With DFT (r2SCAN), we obtain for Lu2BiO2 (No. 139) a mean atomic volume of 19.0 Å³ per atom.